Simulation summary

Formula & Space group & System & measured & Theory & Remark & Result \\
\hline
C18H4Cl4As4S4 & P-1 & -3% uniaxial strain along [001] & - & HSE06+D3(BJ) & - & electron band mass 2.07 m0 \\
Si3C4 & C2/m & - & - & DFT-HSE06 & - & shortest C–neighbor distance in the first coordination shell 1.562 Å; maximum first-shell bond length around carbon 1.921 Å \\
ordered Cd₀.₈Hg₀.₂O & C2/m & - & - & DFT-r2SCAN & - & volume 13.4 A^3/atom \\
Co₂Pt₃ & C2/m & keeping the Co₂Ni₃ lattice & - & DFT-PBEsol & - & DOS near EF (about ±0.2 eV) 1.177 states/eV per atom; spin polarization P close to the Fermi level 2.94 %; maximum local spin moment 1.144 μ_B \\
W5Ta & P4/mmm & - & - & WC & - & theoretical bandgap energy 0.00 eV \\
CoNi2Rh3Al6 & Pm & - & - & PBEsol+DMFT & - & largest long-lived d-shell local moment in the paramagnetic state 0.299 μ_B; largest instantaneous d-electron local moment 1.354 μ_B; m*/m_band 1.272 \\
alpha-SnS & - & (001) in-plane biaxial strain of -0.8% & unstrained SnS (orthorhombic, Pnma): smallest direct gap 1.3 eV (bulk) & DFT-HSE06 & - & theoretical Eg^dir 1.747 eV \\
TlIrCrO6 & P312 & - & - & DFT-r2SCAN & doubtful & DOS near EF (about ±0.2 eV) 0.319 states/eV per atom; maximum local spin moment 2.340 μ_B \\
KSbF₆ & R3̄ & keeping the KUF₆ lattice & - & DFT-HSE06 & without LO-TO splitting & highest Γ-point phonon frequency 642 cm^-1 \\
CsMg₃ZnPAs₂ & Pmm2 & - & - & DFT-PBEsol & - & mh* (harmonic average over directions) 0.395 m0; Voigt–Reuss–Hill shear modulus 17.24 GPa; Hill Young's modulus EH 43.85 GPa; 50th-percentile optical transition energy 3.798 eV; Poisson's ratio νH in the Hill approximation 0.272 \\
Zr₄S₂Se₅Te & P3m1 & (0001) biaxial strain, ε∥ = +1.5%, ε⊥ = 0 & - & r2SCAN+D3(BJ) & - & mean nearest-neighbour (NN) spacing 2.677 Å; shortest Se–neighbor distance in the first coordination shell 2.670 Å; maximum first-shell bond length around selenium 2.718 Å \\
RbKMoCl₄Br₂ & C2 & - & - & PBEsol+DMFT & - & largest long-lived d-shell local moment in the paramagnetic state 1.866 μ_B; largest instantaneous d-electron local moment 2.280 μ_B \\
LiAlC₄N₄ & P4̄3m & - & - & DFT-PBEsol & - & Voigt–Reuss–Hill shear modulus 3.10 GPa; Hill Young's modulus EH 8.93 GPa; C11 27.36 GPa; C12 24.11 GPa; C44 4.77 GPa \\
Pt₅Cu & P6̄2m & - & - & DFT-PBEsol & - & volume 14.6 A^3/atom \\
NaBrF₂ & R3̄m & (0001) in-plane biaxial strain of -3.6% & - & DFT-HSE06 & - & theoretical Eg^dir 2.966 eV; 50th-percentile optical transition energy 11.06 eV; energy relative to the unstrained structure 7.781 meV/atom; half-trace of the in-plane stress tensor (compression negative) -1.796 GPa \\
C₄H₆N₂S₂Ge & Pmmn & - & - & rVV10 & - & theoretical Eg^dir 3.111 eV \\